compound  case  functional  remark  Ga-F distance at the transition state (a bond that the reaction forms) [Å]  scissile F–H bond length in the transition structure [Å]  lower limit for the imaginary reaction-coordinate frequency of the activated complex [cm-1]
fluorinated β-Ga2O3(010), with 2.9 terminal F and 8.7 bridging F per nm²  etch step *GaF3 + HF(g) → *GaF3-F + H (on 1 O) (HF splitting its H-F bond), 1.37 nm² cell  r2SCAN+rVV10  the surface is metastable, as it has a lower form  1.89  1.16  889